{"compound": "N_O in amorphous Ga-Zn oxide (Ga:Zn = 1:1)", "system": "charge +1, as N bonded to an O, with O bonded to Ga at 1.93 Å, Ga at 1.95 Å, Zn at 2.49 Å, and N bonded to Ga at 1.90 Å, Zn at 1.97 Å, Zn at 2.07 Å", "method": "DFT-r2SCAN", "remark": "a learned potential made the glass", "O–N bond length [Å]": 1.530, "harmonic wavenumber of the highest localised defect vibration (host immobilised) [cm⁻¹]": 778, "atoms-in-molecules (AIM) charge on that oxygen atom [e]": -0.93, "atoms-in-molecules (AIM) charge on that nitrogen atom [e]": -0.90}
{"compound": "N_O in amorphous In-Ga-Zn-O (In:Ga:Zn = 1:2:1)", "system": "charge +1, as N bonded to an O, with O bonded to In at 2.17 Å, and N bonded to Ga at 1.89 Å, Ga at 1.96 Å, Ga at 1.98 Å", "method": "DFT-r2SCAN", "remark": "a learned potential made the glass", "O–N bond length [Å]": 1.493, "harmonic wavenumber of the highest localised defect vibration (host immobilised) [cm⁻¹]": 838, "atoms-in-molecules (AIM) charge on that oxygen atom [e]": -0.82, "atoms-in-molecules (AIM) charge on that nitrogen atom [e]": -0.97}
{"compound": "N_O in amorphous In-Ga-Zn-O (In:Ga:Zn = 2:3:1)", "system": "charge +1, as N bonded to an O, with O bonded to In at 2.08 Å, and N bonded to Ga at 1.86 Å, Ga at 1.87 Å, In at 2.20 Å", "method": "DFT-r2SCAN", "remark": "a learned potential made the glass; the holes would rather be in the valence band", "O–N bond length [Å]": 1.612, "harmonic wavenumber of the highest localised defect vibration (host immobilised) [cm⁻¹]": 805, "atoms-in-molecules (AIM) charge on that oxygen atom [e]": -0.82, "atoms-in-molecules (AIM) charge on that nitrogen atom [e]": -1.04}
{"compound": "N on O's site in amorphous In-Ga-Zn oxide (In:Ga:Zn = 1:1:2)", "system": "charge +1, as N bonded to an O, with O bonded to Ga at 1.97 Å, Ga at 1.99 Å, and N bonded to Ga at 1.95 Å, Ga at 2.02 Å, Zn at 2.03 Å", "method": "DFT-r2SCAN", "remark": "a learned potential made the glass", "O–N bond length [Å]": 1.554, "harmonic wavenumber of the highest localised defect vibration (host immobilised) [cm⁻¹]": 734, "atoms-in-molecules (AIM) charge on that oxygen atom [e]": -0.91, "atoms-in-molecules (AIM) charge on that nitrogen atom [e]": -0.91}
{"compound": "nitrogen substituting for oxygen in amorphous InGaZnO4 generated with a cooling rate of 270 K/ps", "system": "charge +1, as N bonded to an O, with O bonded to Zn at 2.05 Å, Zn at 2.18 Å, Zn at 2.27 Å, and N bonded to Ga at 1.91 Å, In at 2.21 Å, In at 2.44 Å", "method": "DFT-r2SCAN", "remark": "a learned potential made the glass", "O–N bond length [Å]": 1.517, "harmonic wavenumber of the highest localised defect vibration (host immobilised) [cm⁻¹]": 757, "atoms-in-molecules (AIM) charge on that oxygen atom [e]": -0.88, "atoms-in-molecules (AIM) charge on that nitrogen atom [e]": -0.84}
{"compound": "N_O in amorphous In-Ga-Zn-O (In:Ga:Zn = 2:1:1)", "system": "charge +1, as N bonded to an O, with O bonded to Ga at 1.86 Å, In at 2.53 Å, and N bonded to Zn at 1.98 Å, In at 2.18 Å, In at 2.29 Å", "method": "DFT-r2SCAN", "remark": "a learned potential made the glass", "O–N bond length [Å]": 1.532, "harmonic wavenumber of the highest localised defect vibration (host immobilised) [cm⁻¹]": 735, "atoms-in-molecules (AIM) charge on that oxygen atom [e]": -0.90, "atoms-in-molecules (AIM) charge on that nitrogen atom [e]": -0.87}
{"compound": "N on O's site in amorphous In-Ga-Zn oxide (In:Ga:Zn = 2:1:2)", "system": "charge +1, as N bonded to an O, with O bonded to Ga at 1.92 Å, Zn at 2.01 Å, and N bonded to Zn at 1.98 Å, In at 2.13 Å, In at 2.24 Å", "method": "DFT-r2SCAN", "remark": "a learned potential made the glass", "O–N bond length [Å]": 1.510, "harmonic wavenumber of the highest localised defect vibration (host immobilised) [cm⁻¹]": 813, "atoms-in-molecules (AIM) charge on that oxygen atom [e]": -0.91, "atoms-in-molecules (AIM) charge on that nitrogen atom [e]": -0.87}
{"compound": "N_O in amorphous In-Ga-Zn-O (In:Ga:Zn = 1:3:2)", "system": "charge +1, as N bonded to an O, with O bonded to Ga at 1.87 Å, Zn at 2.16 Å, and N bonded to Ga at 1.91 Å, Ga at 1.92 Å, In at 2.33 Å", "method": "DFT-r2SCAN", "remark": "a learned potential made the glass", "O–N bond length [Å]": 1.504, "harmonic wavenumber of the highest localised defect vibration (host immobilised) [cm⁻¹]": 846, "atoms-in-molecules (AIM) charge on that oxygen atom [e]": -0.86, "atoms-in-molecules (AIM) charge on that nitrogen atom [e]": -0.96}
{"compound": "N_O in amorphous In-Ga oxide (In:Ga = 1:1)", "system": "charge +1, as N bonded to an O, with O bonded to Ga at 1.93 Å, In at 2.28 Å, and N bonded to Ga at 1.97 Å, Ga at 2.03 Å, In at 2.21 Å", "method": "DFT-r2SCAN", "remark": "a learned potential made the glass", "O–N bond length [Å]": 1.518, "harmonic wavenumber of the highest localised defect vibration (host immobilised) [cm⁻¹]": 786, "atoms-in-molecules (AIM) charge on that oxygen atom [e]": -0.91, "atoms-in-molecules (AIM) charge on that nitrogen atom [e]": -0.95}